RuSi2 [Cmce, orthorhombic] | DFT (r2SCAN) | static dielectric constant 34.4